Computed values

Compound	Symmetry	System	Method	Remark	Result
fluorinated α-Al2O3(0001), with 15.3 bridging F per nm²	-	etch step *AlF3 + *O + HF(g) + HF(g) → *AlF3-F + *O-H + HF(g) (HF splitting its H-F bond over AlF3 and O, with a second HF as the proton's relay), 1.37 nm² cell	transition-state theory on r²SCAN+rVV10	not checked against measurements; a lower path may exist; a surface atom is also pulled from its site	log10 of the rate constant of crossing the barrier in s⁻¹ (from the adsorbed state, 25 °C) -47.6; log10 of the rate constant of crossing the barrier in s⁻¹ (from the adsorbed state, 250 °C) -22.8; log10 of the rate constant of crossing the barrier in s⁻¹ (from the adsorbed state, 600 °C) -9.8
indium zinc oxide (amorphous, 1 In per 5 Zn)	-	O atom (bonded to 4 Zn; 2.94 Å from the defect) at an O vacancy holding one H (charge -1; as H on metal; the missing O was bonded to 1 In and 3 Zn; nearest metals Zn at 1.8 Å, Zn at 2.2 Å, In at 2.3 Å, Zn at 2.5 Å and Zn at 3.1 Å)	r²SCAN	such values missed their lab check; a learned potential made the glass; it may ionize in a larger cell; metals trap two of the electrons, and in HSE06 such forms are almost never as stable as charge +1	quadrupole coupling C_Q of ¹⁷O -2.76 MHz; field-gradient asymmetry η 0.89
amorphous In-Ga-Zn-O (In:Ga:Zn = 3:1:1)	-	In atom (neighbours O at 2.06, 2.07, 2.12, 2.12 and 2.40 Å; nearest metal Ga at 3.17 Å; 3.98 Å from the defect) at an O vacancy holding one H (charge 0; as H on metal; the missing O was bonded to 3 In and 1 Ga; nearest metals Ga at 1.6 Å, In at 2.3 Å, In at 2.5 Å, In at 3.6 Å and Ga at 3.8 Å)	r²SCAN	not checked against measurements; a learned potential made the glass; it may ionize in a larger cell; this method's Ga and In couplings were 30 to 70% too small in two measured radicals; the isotropic part lacks core polarization; this form is never the stable one in HSE06	isotropic ¹¹⁵In hyperfine coupling 149 MHz; principal ¹¹⁵In hyperfine value (smallest in size) 145 MHz; principal ¹¹⁵In hyperfine value (middle in size) 146 MHz; principal ¹¹⁵In hyperfine value (largest in size) 155 MHz
gas-phase reaction Rh(Me-amd)(CO)2 + H2 → RhH(CO)2 + HMe-amd	-	Me-amd: N,N'-dimethylacetamidinato	CCSD(T)//PBE0-D3(BJ)	not checked against measurements	reaction enthalpy at 298 K 138.0 kJ/mol
gas-phase reaction HfCp2Cl2 + Si(NH2)4 → Hf(NHSi(NH2)3)CpCl2 + CpH	-	second reactant: a molecular model of an amino group; surface modeled: silicon nitride	PBE0-D3(BJ)//ωB97X-D3(BJ)	not checked against measurements; another of the model's groups binds in the highest saddle, which may lie too low	activation enthalpy at 298 K (from separated reactants, singlet path) 58.4 kJ/mol
pristine ruthenium (0001) substrate	-	W atom (in F5W; bonded to 5 F, and to Ru of the surface) of the adsorbed product of the step WF6 → WF5* + F*, coverage 0.99 per nm²	PBEsol ΔSCF on r²SCAN+rVV10 geometries	not checked against measurements; the product may have lower forms; less sure for a transition metal in a compound	core-level W 4f7/2 binding-energy shift (relative to W bonded to 6 F in gaseous WF6, after adding the adsorbate-free surface's work function) -6.49 eV
thermal (plasma-free) ALD of Ir on Ir(111), Ir(acac)(CO)2 + H2O2 chemistry	-	doses: 10 Pa for 2 s then 100 Pa for 10 s, with 5 s purges, acac: acetylacetonate	a mean-field microkinetic model on r²SCAN+rVV10//rev-vdW-DF2 (worse than guessing on published processes)	this model missed its lab check; the model has no sink for the precursor's carbon, so any that stays limits growth; unlimited, CVD-like growth from an endless supply of gas, with solid C favoured	net Ir growth per cycle (400 °C) 11 atoms/nm²
the reaction Al(C2H5)(acac)* → Al(acac)* + C2H5* on Al/Sc-terminated Al3Sc(111)	-	acac: acetylacetonate	r²SCAN+rVV10//rev-vdW-DF2	the same calculation in rev-vdW-DF2 missed its lab check	activation barrier from the adsorbed reactant 0.99 eV
initially bare TiN(100), then modified (N replaced by 3 Cl: 1.4 per nm²)	-	recoil ejection of Cl from the surface, kick along the outward normal to the Cl atom, which has 4 Cl-Ti bonds to the surface and lies 0.95 Å below the highest atom, 0.71 nm² cell at 0 K	r²SCAN molecular dynamics	not checked against measurements; the fragment may still share charge with the slab where its flight was stopped	threshold recoil energy 4.71 eV; ratio of the threshold recoil energy to the frozen-atom removal energy 1.03
the aqueous cleavage of the Si-O bond of Si(CH3)3-OSi(OH)3 (a cluster model of a silylated oxide or low-k film) by HO2⁻ (keeping its O-O bond)	-	3 further explicit waters, etchant at 1 mol/L, associative path	PBE0-D3(BJ)/SMD//B3LYP-D4	this method missed its lab check	Gibbs energy of the reactant complex relative to the separated reactants (25 °C) -18.8 kJ/mol; Gibbs energy of the intermediate relative to the separated reactants (adduct, 25 °C) 59.9 kJ/mol; Gibbs energy of the second transition state relative to the separated reactants (Si-O breaks, 25 °C) 68.4 kJ/mol; Gibbs energy of the product complex relative to the separated reactants (25 °C) 3.0 kJ/mol
Pd2Si	P-62m	N at a vacancy trap on the Pd sublattice, the lowest of the inequivalent Pd sites, N next to 2 Si, including the vacancy's formation, N taken from NH3 with release of H2, removed Pd referred to the pure element	RPBE on rescaled r²SCAN geometries	not checked against measurements	solution energy (without zero-point energy) 3.99 eV; solution energy (with zero-point energy from r2SCAN) 3.57 eV
otherwise hydrogen-covered silicon (111) surface	-	reaction CH3* + H* → CH4(g) (recombinative desorption) at two neighbouring top atoms (Si-CH3 and Ge-H), 1.15 nm² cell	transition-state theory on RPBE//r²SCAN+rVV10	r2SCAN+rVV10 missed its lab check on barriers; a state with two lone dangling bonds may have a lower, spin-polarized form	log10 of the rate constant of crossing the barrier in s⁻¹ (400 °C) -6.0; log10 of the rate constant of crossing the barrier in s⁻¹ (600 °C) -1.6; log10 of the rate constant of crossing the barrier in s⁻¹ (800 °C) 1.2; log10 of the rate constant of crossing the barrier in s⁻¹ (1000 °C) 3.1